Computed values

Crystal	Space group	System	Theory	Result
InGa2Te3	-	neutral antisite Ga on the Te sublattice (site 6 of 6) in a sheet, calculated in a cell of 36 atoms	HSE06 hybrid DFT	largest spin moment on one atom 0.138 μB
HfPdCuGa	F-43m, #216	-	OFR2	density of states within about 0.4 eV of the Fermi level 0.373 states/eV per atom
Sc4Ir2Pt	R-3m	(10-11) surface, 11.5 Å film	DFT (PBEsol)	surface energy 1.81 J/m2
Sn3GeSi2	P3m1, #156	-	r2SCAN meta-GGA	lattice constant a 4.272 Å; lattice constant c 21.03 Å